First-principles data

bilayer of a-Al<sub>2</sub>O<sub>3</sub> on top of a-InGaZn<sub>4</sub>O<sub>7</sub>, O atom (bonded to 2 Al at 1.80 to 1.88 Å and 1 Zn at 1.90 Å; 2.8 Å from the defect's centre; 0.1 Å into the amorphous InGaZn4O7 from the interface) at C on O's site with added H (charge +4; spin moment 1 μB; 1.6 Å into the amorphous InGaZn4O7 from the interface) in a stack / HSE06 ΔSCF (remark: atoms' shifts narrowly missed their lab check; one small model of the interface; the mean of any spin-split line; includes a wider rearrangement of the stack; a lower structure may be missing) / O 1s CLS vs. mean BE inside defect-free a-InGaZn<sub>4</sub>O<sub>7</sub> 0.89 eV
the gas-phase dissociative ionization e⁻ + CF3COF → CF2CFO⁺ + F + 2 e⁻, parent molecule: trifluoroacetyl fluoride / ωB97M-V//ωB97X-D3(BJ) / E<sub>th</sub> (thermochemical, 0 K) 14.44 eV
4H-carborundum, (H<sub>i</sub>–N<sub>i</sub>) defect complex, 4H polytype, charge +1, Cs symmetry, local vibrational mode: the 2nd highest of 5, a bend or wag of H across its bond to C / r²SCAN / fractional contribution of the defect's hydrogen atom to the kinetic energy of the mode 0.89 / fractional contribution of the defect's nitrogen atom to the kinetic energy of the mode 0.08 / kinetic energy fraction of the mode localized on a C neighbor at 1.09 Å from the defect H 0.03 / angle between the c axis and the displacement of the defect H atom 50 degrees
gas-phase reaction SnH3I → SnH2 + HI / PBE0-D3(BJ) (remark: not checked against measurements; the saddle lies below the separated products) / single-step enthalpy barrier at 298 K 165.6 kJ/mol / single-step entropy of the transition state relative to the reactants at 298 K and 1 bar 13 J/(mol K)
H<sub>2</sub>O* dissociation to OH* + H* on CH<sub>2</sub>CHCH<sub>2</sub>/Mo(110) with 2.7 CH<sub>2</sub>CHCH<sub>2</sub> species/nm², in-plane cell area 1.12 nm² / harmonic transition-state theory on rev-vdW-DF2 (remark: this method missed its lab check on clean surfaces' barriers) / 200 °C forward rate constant, log10(k/s⁻¹) 10.4 / 300 °C forward rate constant, log10(k/s⁻¹) 10.8 / 400 °C forward rate constant, log10(k/s⁻¹) 11.0 / log10 of the reverse rate constant in s⁻¹ at 300 °C, per site at unit coverages -1.2
aqueous cleavage of the Si-O bond of Si(CH3)-O at a corner of the cage Si4O6, whose other corners bear H (a cluster model of a low-k organosilicate) by HF, 3 additional explicit H₂O, etchant at 1 mol L⁻¹, associative reaction path / B3LYP-D4/C-PCM (remark: this method missed its lab check) / G(top) − G(bottom) at 25 °C for the two points that set the ωB97M-V barrier 52.7 kJ/mol
layered hexagonal (held flat) Al0.75Sc0.25N with In on 4.17% of the cation sites, stress-free, one quasi-random Al34Sc12In2N48 cell / r2SCAN+rVV10 / V/N<sub>cation</sub> 21.62 Å^3 / lattice parameter ratio c/a 1.258
pristine iridium (111) substrate, surface Ir atom (bonded to 9 Ir, and to O and Ru of the adsorbate; 0.1 Å above the adsorbate-free surface's top heavy atom) beside reacted RuO4 (split into O3Ru (on Ir) and O (on Ir)), coverage 0.98 × 10¹⁴ cm⁻² / PBEsol ΔSCF on r2SCAN+rVV10 geometries (remark: its lab check passed, but had no case like this; other products may be lower) / Ir 4f7/2 XPS peak position on a Fermi-referenced binding-energy scale calibrated with one measured line 60.71 eV / Ir 4f7/2 core-level shift with respect to the substrate line -0.09 eV
O-vacancy defect with NH added, near the a-HfO<sub>2</sub>/a-In<sub>3</sub>GaZn<sub>2</sub>O<sub>8</sub> heterointerface, 0.5 Å from interface 1 on the amorphous In<sub>3</sub>GaZn<sub>2</sub>O<sub>8</sub> side / HSE06 (remark: one site in one model; not checked against measurements) / binding energy with respect to a gas-phase NH radical, positive when bound, with charge q = 0 before and after 4.55 eV / binding energy relative to an isolated NH radical (positive if bound) with the Fermi level at the conduction band minimum of amorphous In<sub>3</sub>GaZn<sub>2</sub>O<sub>8</sub> 4.55 eV
adatom of niobium on the D022-ordered Al<sub>3</sub>Nb(110) surface terminated by aluminum, unreconstructed, termination with the lowest surface energy / r²SCAN (remark: not checked against measurements; its lowest form is Nb on Al's site plus Al adatom; may include the magnetism of the slab's underside; uses lower magnetic states in which it wasn't relaxed) / Vineyard frequency prefactor, [-110] crossing hop 5.8 THz / absolute value of the imaginary vibrational frequency at the transition state, across [-110] 3.5 THz
CoSi<sub>2</sub> (cobalt disilicide), open step edge parallel to [11-2] between (111) terraces, fluorite-type, no reconstruction, one-trilayer-high step from the (132) vicinal surface, 7.5 Å wide terraces with full Si-Co-Si termination, edge termination ranked third in stability by PBEsol at the midpoint of the chemical potential range, minimum coordination number 4 (on Co), Si-deficient by 1 atom per period with respect to the crystal and its terraces / LDA on rescaled PBEsol geometries (remark: the same calculation in r2SCAN+rVV10 missed its lab check) / step energy per repeat unit at the midpoint of the pure-element chemical potential limits 2340 meV / formation energy per unit length of step edge (chemical potentials centered between the pure-element bounds) 361.4 meV/Å / step formation energy per period in the Co-rich limit (μ_Co of pure Co) 1878 meV / step formation energy per period in the Si-rich limit (μ_Si of pure Si) 2802 meV
the gas-phase dissociation ZnCl(NEtMe)⁺ → Zn(NEtMe) + Cl⁺ / ωB97M-V//ωB97X-D3(BJ) (remark: not checked against measurements) / reaction energy for dissociation at 0 K 9.86 eV